Crystal, Space group, Case, Method, Mean distance to the closest neighbouring atom [Å], Vertical distance between the film's topmost and bottommost nuclei [Å], Minimum atomic pair distance r_min [Å]
Ba2Rh, P42/mnm, "(101) surface, 7.7 Å film", r2SCAN, 2.747, 5.786, 2.696
HoVO4 (holmium vanadate), I4_1/amd, "(110) surface plane, 7.5-Å-thick slab", PBEsol, 1.800, 6.939, 1.695
CoLaSb2(101), P4/nmm, 11.9-Å-thick slab, r2SCAN, 2.761, 11.35, 2.467
GaCo4Sc5(101), P4/mmm, 9.2-Å-thick slab, PBEsol, 2.570, 8.498, 2.438